Simulation summary

PBEsol ΔSCF on r²SCAN+rVV10 geometries run on bare (110) face of RuAl, surface Al atom (bonded to 6 Ru and 3 Al, and to 2 C and Ru of the adsorbate; 0.1 Å below the adsorbate-free surface's top heavy atom) beside intact adsorbed tricarbonyl(2,3-dimethylbutadiene)ruthenium, 1.00 nm⁻² coverage (remark: its lab check passed, but had no case like this; its calibration, in a metal, may not carry over; at best metastable, as a reacted form is lower) finished: Al 2p3/2 BE (vs. EF, one-point calibration to experiment) = 72.39 eV
B2GP-PLYP-D3(BJ)//ωB97X-D3(BJ) run on the gas-phase dissociative ionization e⁻ + La(vinyl)Cl2 → LaCl2 + C2H3⁺ + 2 e⁻ (remark: not checked against measurements) finished: thermochemical onset at 0 K = 11.98 eV
RPBE//r²SCAN+rVV10 run on amorphous SiO2 with an OH coverage of 4.1 nm⁻², etch step (*O)3Si(OH) + HF(g) → (*O)3SiF + H2O(g) (HF replacing OH, with a neighbouring group of the surface as the proton's relay), site with one Si atom initially bonded to four O atoms (1.59, 1.61, 1.64, 1.65 Å), 1.45 nm² surface cell (remark: r2SCAN+rVV10 missed its lab check on barriers; one patch of a glass that a learned potential made; one site of one small amorphous model; the surface is metastable, as it has a lower form) finished: reaction barrier with respect to the adsorbed reactant = 0.96 eV, ETS relative to the separated reactants = 0.50 eV, ETS − E_intermediate for the reverse step = 0.48 eV
RPBE + defect scattering theory run on NbSi2 (P6222), interstitial Cl (remark: not checked against measurements; a host atom left its site as it relaxed; another form has nearly the same energy) finished: orientationally averaged specific residual resistivity (dilute limit) = 79.4 μΩ cm per at.%
DFT (r2SCAN) run on monoclinic (P21/c) Hf0.5Zr0.5O2, clamped to the polar phase's (001) plane at -2% biaxial strain, in its own lowest orientation, one quasi-random Hf16Zr16O64 cell (remark: not checked against measurements) finished: average low-frequency dielectric constant at constant strain = 18.0, static permittivity normal to the film at fixed strain, with its long axis along the film's normal and its twofold axis in the film's plane = 15.4, mean electronic dielectric constant = 4.73, lowest principal static dielectric constant at constant strain = 15.0, ε2^S (static, ε1^S ≤ ε2^S ≤ ε3^S, principal values) = 19.0, greatest principal value of the static relative permittivity tensor at zero strain change = 19.9
HSE06 on r²SCAN geometries run on amorphous phase of In-Ga-Zn-O with 2:3:1 cation stoichiometry, O atom (bonded to 2 In, 1 Ga and 1 Zn; 2.92 Å from the defect) at interstitial H (charge -1; as a hydroxyl; nearest metals Zn at 2.4 Å, In at 2.5 Å, In at 2.5 Å, In at 2.6 Å and In at 2.9 Å) (remark: such values missed their lab check; a learned potential made the glass; metals trap two of the electrons, and in HSE06 such forms are almost never as stable as charge +1; includes a lasting rearrangement of the glass) finished: oxygen-17 quadrupolar coupling C_Q = 1.88 MHz
RPBE//r²SCAN+rVV10 run on initially clean amorphous Al2O3 after adsorption of 5.4 HF/nm², reaction HF(g) → HF(surface, split or whole), cell area 1.11 nm² (remark: not checked against measurements; a rebuilt layer, which a real surface needn't reach; one patch of a glass that a learned potential made; the slab may be too thin) finished: mean ΔE_rxn from zero up to this coverage = -1.16 eV, interval-averaged reaction energy (coverage from 2.7/nm² to the current coverage) = -0.46 eV
r²SCAN with HSE06 band edges run on β-Ga2O3, interstitial Co atom (Co_i), dopant-favourable growth limit, μ_Co − μ_Co(elemental) = 0 eV (remark: a lower state may be missing; an unsure finite-size correction; not checked against measurements) finished: formation energy at the VBM for charge state +4 = -4.92 eV, formation energy at the VBM for charge state +3 = -4.11 eV
r²SCAN+rVV10 run on bare m-HfO2(001) surface, Cl atom (in BCl2; bonded to B, and to 2 Hf of the surface) of reacted BCl3 (split into BCl2 (on Hf and O) and Cl (on Hf)), 0.95 nm⁻² coverage (remark: the surface is metastable, as it has a lower form; other products may be lower) finished: bond length d(Cl-B) = 2.05 Å, min. Cl-Hf bond length (to surface) = 2.67 Å, d_max(Cl–Hf_surf) = 3.08 Å, Δz above the uppermost heavy atom of the adsorbate-free surface = 1.3 Å
DFT (PBEsol) run on a 2-atom Sb cluster on bare β-Mo2N(001), lowest form found, unreacted with the surface (remark: the same calculation in r2SCAN+rVV10 missed its lab check) finished: −E_form per atom of the adsorbed cluster, relative to isolated adatoms (positive = stable) = -0.86 eV, ΔE for detaching one adatom to infinite separation on the surface = -1.71 eV, per-atom atomization energy of the supported cluster, to free atoms and the bare surface = 4.07 eV
rev-vdW-DF2 run on adsorbed Al(CH3) on Mo(110) finished: total net Bader charge summed over the adsorbate atoms = 0.49 e, work function shift on adsorption at 1 adsorbate per 1.12 nm² = -0.08 eV, highest-frequency harmonic mode of the adsorbate = 3018 cm^-1
ωB97X-D3(BJ) run on gas-phase reaction between Al(CH3)2Cl and OH yielding Al(CH2)(CH3)Cl and H2O by abstraction finished: activation entropy at 298 K and 1 bar relative to the separated reactants on the doublet surface = -151.6 J/(mol K), ZPE correction to the doublet barrier height measured from the isolated reactants = 0.4 kJ mol⁻¹
B3LYP-D4/C-PCM run on intermediate in the aqueous oxidation of the Ge-Te bond of GeH2(OH)-TeGeH3 (a cluster model of GeTe) by Br2, 3 further explicit waters, etchant at 1 mol/L, multistep oxidation; at this point: with the bond whole finished: d(Ge–Te) for the bond to the leaving group = 2.683 Å
r²SCAN+rVV10 run on Si0.5Ge0.5(100)-(2×1), with one H on each dimer atom, etch step (*GeH)(*Si)2SiH + HF(g) → (*Si)2SiHF + *GeH2 (HF breaking the Si-Ge dimer bond), at the Si that starts bonded to H at 1.49, Si at 2.35, Si at 2.36 and Ge at 2.46 Å, whose 2.46 Å bond breaks, 1.22 nm² cell (remark: one random arrangement of the alloy) finished: ΔZPE‡ (relative to the adsorbed state) = -0.06 eV, zero-point vibrational energy (ZPVE) contribution to the transition state energy relative to isolated reactants = -0.02 eV, ΔE_ZPE of adsorption into the pre-reaction state = 0.04 eV, zero-point term in the energy of reaction, referenced to the separated reactants = 0.03 eV
HSE06 (relaxed in HSE06) run on molecular N2 at an interstitial site in a-In-Zn-O (In:Zn atomic ratio 1:1), averaged over sites adjacent to voids, EF at the CBM, relative to N2 gas (remark: a learned potential made the glass; not checked against measurements; without dispersion) finished: formation energy of the defect in the 0 charge state = 1.76 eV
rev-vdW-DF2 run on the reaction HCOOH* → HCO* + OH* on Rh(211) (remark: this method missed its lab check) finished: activation energy from the adsorbed reactant = 0.65 eV, transition-state level on the energy profile, with the gas-phase reactant as zero = -0.35 eV
PBE0-D3(BJ)//ωB97X-D3(BJ) run on OH⁻ formation from gaseous ZrF(OH)2 by electron-induced ion-pair dissociation, leaving ZrF(OH)⁺ (remark: not checked against measurements) finished: thermochemical onset at 0 K = 10.66 eV
transition-state theory on optB88-vdW//r²SCAN+rVV10 run on amorphous MoO3 with 4.1 × 10¹⁴ OH/cm² (model of Mo native oxide), reaction Ru(dmbd)(CO)3 → Ru(dmbd)(CO)2* + CO (Ru(dmbd)(CO)3 = tricarbonyl(2,3-dimethylbutadiene)ruthenium), at a gas pressure of 10 Pa, in a 1.46 nm² simulation cell (remark: r2SCAN+rVV10 missed its lab check on sticking probabilities; an approximate top, which may be no true saddle; an electron probably moves on adsorption; its electronic state is in doubt; one patch of a glass that a learned potential made) finished: log10 of the net rate per site in s⁻¹ at 150 °C, ignoring competing reactions = -0.4, log10 of the net rate per site in s⁻¹ at 250 °C, ignoring competing reactions = -0.6, log10 of the net rate per site in s⁻¹ at 350 °C, ignoring competing reactions = -0.7, log10 of the net rate per site in s⁻¹ at 450 °C, ignoring competing reactions = -0.7
r²SCAN+rVV10 run on HfCl4 adsorbed on the clean Pd(111) surface, undissociated, 0.95 molecules/nm² finished: closest bonding distance of adsorbate Hf to surface Pd = 2.77 Å, closest bonding distance of adsorbate Cl to surface Pd = 2.43 Å, maximum adsorption-induced Hf–Cl bond length change = 0.170 Å
r²SCAN+rVV10 run on hydroxylated (0001) face of wurtzite-phase ZnO with bridging OH at an areal density of 5.6 nm⁻², band of the bend of OH bonded to three Zn (the lower in wavenumber of 2 such; one mode per cell) at the reacting site before the step O-H* + SiMe3(NMe2) → O-SiMe3* + HNMe2, simulation cell of 1.1 nm² (remark: such values missed their lab check in r2SCAN+rVV10; the slab has an unscreened polarization field; less sure, as it couples to atoms that were held) finished: vibrational frequency in the harmonic approximation = 448 cm^-1, ω_harm (D in place of H) = 352 cm^-1
harmonic transition-state theory on optB88-vdW//rev-vdW-DF2 run on reaction Ni(tmeda)Cl2* → Ni(CH3N(CH2)CH2CH2N(CH3)CH3)Cl2* + H* on Al/Ni-terminated NiAl(110) precovered with 6.1 Cl per nm², 1.64 nm² cell, tmeda: tetramethylethylenediamine (remark: the same calculation in rev-vdW-DF2 missed its lab check on clean surfaces' barriers; the search may have missed a lower arrangement of the layer; the barrier may be too low, as DFT didn't follow the whole path; may be too fast, as any rise to the separated fragments isn't counted) finished: log10 of the forward rate coefficient in s⁻¹ at 200 °C = 0.8, log10 of the forward rate coefficient in s⁻¹ at 300 °C = 3.0, log10 of the forward rate coefficient in s⁻¹ at 400 °C = 4.6
hybrid DFT (HSE06) run on interstitial H in amorphous In-Zn oxide (In:Zn = 1:2), mean over samples, Fermi level at the conduction band minimum, against ½H2 (remark: a learned potential made the glass; the activation energy is too high, to judge by measurements) finished: sum of the lowest formation energy and the long-range migration barrier, charge +1 = 0.04 eV
HSE06 on r²SCAN geometries run on amorphous phase of In-Ga-Zn-O with 2:2:1 cation stoichiometry, In atom (bonded to 6 O; 3.38 Å from the defect) at interstitial H (charge +1; as a hydroxyl; nearest metals Ga at 2.3 Å, Ga at 2.5 Å, Ga at 2.5 Å, In at 2.6 Å and Zn at 3.0 Å) (remark: such values missed their lab check, which had only other elements; a learned potential made the glass) finished: ¹¹⁵In NMR quadrupolar coupling parameter C_Q = -208 MHz
DFT (LDA) run on AlN (wurtzite), Be content 8.33% and Si content 8.33% of cation sites, single-domain, fully relaxed Al40Be4Si4N48 supercell, one special quasi-random structure (remark: not checked against measurements) finished: piezoelectric constant e33 = 1.60 C/m², piezoelectric constant e31 = -0.63 C/m², piezoelectric constant e15 = -0.32 C/m², piezoelectric modulus e31,f of a laterally clamped film = -1.13 C/m²
HSE06 on r²SCAN geometries run on amorphous InGaZnO4 of low density (5.53 g/cm³), O atom (bonded to 4 In; 3.62 Å from the defect) at an O vacancy holding one H (charge +1; as H on metal; the missing O was bonded to 1 In and 2 Zn; nearest metals Zn at 1.5 Å, Zn at 1.6 Å, In at 2.5 Å, Ga at 2.9 Å and Zn at 3.4 Å) (remark: such values missed their lab check; a learned potential made the glass) finished: oxygen-17 quadrupolar coupling C_Q = 3.28 MHz
ωB97M(2)//PBE0-D3(BJ) run on gas-phase reaction Fe(acac)3 + NH3 → Fe(NH2)(acac)2 + Hacac, acac: acetylacetonato (remark: not checked against measurements; the saddle lies below the separated products; a ground state's spin is unsure; a lower saddle may have been missed; the barrier from the reactants' complex may be much higher) finished: enthalpy of activation at 298 K (one step, relative to separated reactants) = 83.4 kJ mol⁻¹
r²SCAN+rVV10 run on (11-20)-oriented 180° domain wall in AgI with the wurtzite structure, armchair 180° wall, a-lattice strained biaxially by +3%, ⊥ Ps finished: mean Ag bond length inside a domain = 2.845 Å, average length of the bonds formed by Ag at the domain boundary = 2.864 Å, mean silver bond length at the transition state of the moving domain wall = 2.847 Å
detailed balance with unit sticking on rev-vdW-DF2 run on SiHCl3 adsorbed on Si/Ti-terminated Ti5Si3(0001) (remark: this method missed its lab check on binding energies; the program warned about an electronic state) finished: log10 of the thermal desorption rate constant k_des in s⁻¹ at 200 °C = -10.5, log10 of the thermal desorption rate constant k_des in s⁻¹ at 300 °C = -5.7, log10 of the thermal desorption rate constant k_des in s⁻¹ at 400 °C = -2.4
r²SCAN+rVV10 run on isolated AlN(10-10) slab of 6 cation planes built from the P6_3mc wurtzite phase, bare slab subjected to a biaxial strain of +2% (remark: not checked against measurements) finished: in-plane stress along the 3.16 Å cell edge in the bulk crystal at the same strain (tensile positive) = 8.15 GPa, in-plane stress σ orthogonal to the 3.16 Å cell vector (bulk reference at the same strain, + tensile, − compressive) = 8.46 GPa, σ12 magnitude for bulk material strained to match the film (axis 1 along the 3.16 Å cell edge, axis 2 in-plane) = 0.00 GPa, surface stress σs parallel to the 3.16 Å side of the cell (+ tensile, − compressive) = -3.29 N/m, surface stress component perpendicular to the 3.16 Å axis (positive in tension) = -7.08 N/m, shear surface stress abs(f12) (axis 1 along the 3.16 Å lattice vector) = 0.00 N/m
detailed balance with unit sticking on optB88-vdW//rev-vdW-DF2 run on Al(CH3CH(CH3)O)(C2H5)2* on Al-terminated γ-TiAl(110) (remark: the same calculation in rev-vdW-DF2 missed its lab check on binding energies; some starts fell apart, so it may be short-lived) finished: log10 of the thermal desorption rate constant k_des in s⁻¹ at 200 °C = -1.8, log10 of the thermal desorption rate constant k_des in s⁻¹ at 300 °C = 1.9, log10 of the thermal desorption rate constant k_des in s⁻¹ at 400 °C = 4.5
PBEsol on r²SCAN+rVV10 geometries run on anatase TiO2 with 1 Ca for Ti and 2 interstitial H in 8 formula units, lowest arrangement found, stress-free, space group P1, the ideal anatase cell's axes a ≤ b (remark: not checked against measurements) finished: avg. Ti Born effective charge (BEC, aa component) = 6.12 e, mean Born effective charge Z*bb of Ti = 5.86 e, mean cc component of the Born effective charge tensor of Ti = 5.39 e, avg. Ca Born effective charge (BEC, aa component) = 2.45 e, mean Born effective charge Z*bb of Ca = 2.50 e, mean cc component of the Born effective charge tensor of Ca = 2.73 e
ωB97M-V/SMD//B3LYP-D4 run on the aqueous cleavage of the Si-O bond of Si(C2H5)(OH)2-OSiH3 (a cluster model of a low-k film or a silane's monolayer) by OH⁻, 3 further explicit waters, etchant at 1 mol/L, associative path (remark: this method missed its lab check) finished: Gibbs free energy of association of the separated reactants into the reactant complex at 25 °C = -14.8 kJ mol⁻¹, relative Gibbs energy of TS1 (Si-O formation, 25 °C, separated reactants taken as zero) = 51.6 kJ mol⁻¹, ΔG(INT) vs. separated reactants (adduct, 25 °C) = 33.1 kJ mol⁻¹, ΔG of TS2 vs. separated reactants (Si–O cleavage, 25 °C) = 38.8 kJ mol⁻¹, ΔG(separated reactants → product complex) at 25 °C = -8.0 kJ mol⁻¹